{"formula": "NH3", "sg": "P213", "xc": "derived from diffusion Monte Carlo on cohesion (with LDA's fixed nodes) and from the RPA on formation and cohesion (on r2SCAN's orbitals)", "shortfall of the RPA's cohesive energy [eV per atom]": 0.15}
{"formula": "B6O", "sg": "R-3m", "xc": "derived from diffusion Monte Carlo on cohesion (with LDA's fixed nodes) and from the RPA on formation and cohesion (on r2SCAN's orbitals)", "shortfall of the RPA's cohesive energy [eV per atom]": 0.38}
{"formula": "CaBa2SeO6", "sg": "Fm-3m", "xc": "derived from diffusion Monte Carlo on cohesion (with LDA's fixed nodes) and from the RPA on formation and cohesion (on r2SCAN's orbitals)", "shortfall of the RPA's cohesive energy [eV per atom]": 0.20}
{"formula": "MgSiAsP", "sg": "I212121", "xc": "derived from diffusion Monte Carlo on cohesion (with LDA's fixed nodes) and from the RPA on formation and cohesion (on r2SCAN's orbitals)", "shortfall of the RPA's cohesive energy [eV per atom]": 0.13}
{"formula": "antiperovskite Mg3PN", "xc": "derived from diffusion Monte Carlo on cohesion (with LDA's fixed nodes) and from the RPA on formation and cohesion (on r2SCAN's orbitals)", "shortfall of the RPA's cohesive energy [eV per atom]": 0.09}
{"formula": "Ba2O(SO4)", "sg": "I4/mcm", "xc": "derived from diffusion Monte Carlo on cohesion (with LDA's fixed nodes) and from the RPA on formation and cohesion (on r2SCAN's orbitals)", "shortfall of the RPA's cohesive energy [eV per atom]": 0.23}
{"formula": "Ba2S3", "sg": "C2/m", "xc": "derived from diffusion Monte Carlo on cohesion (with LDA's fixed nodes) and from the RPA on formation and cohesion (on r2SCAN's orbitals)", "shortfall of the RPA's cohesive energy [eV per atom]": 0.17}
{"formula": "α-TeO2", "sg": "P41212", "xc": "derived from diffusion Monte Carlo on cohesion (with LDA's fixed nodes) and from the RPA on formation and cohesion (on r2SCAN's orbitals)", "shortfall of the RPA's cohesive energy [eV per atom]": 0.04}
{"formula": "SeO2", "sg": "P42/mbc", "xc": "derived from diffusion Monte Carlo on cohesion (with LDA's fixed nodes) and from the RPA on formation and cohesion (on r2SCAN's orbitals)", "shortfall of the RPA's cohesive energy [eV per atom]": 0.12}
{"formula": "Ca2P2S6", "sg": "P21/c", "xc": "derived from diffusion Monte Carlo on cohesion (with LDA's fixed nodes) and from the RPA on formation and cohesion (on r2SCAN's orbitals)", "shortfall of the RPA's cohesive energy [eV per atom]": 0.18}
{"formula": "Be2TeSe", "sg": "R3m", "xc": "derived from diffusion Monte Carlo on cohesion (with LDA's fixed nodes) and from the RPA on formation and cohesion (on r2SCAN's orbitals)", "shortfall of the RPA's cohesive energy [eV per atom]": 0.13}
{"formula": "Na2CN2", "sg": "C2/m", "xc": "derived from diffusion Monte Carlo on cohesion (with LDA's fixed nodes) and from the RPA on formation and cohesion (on r2SCAN's orbitals)", "shortfall of the RPA's cohesive energy [eV per atom]": 0.18}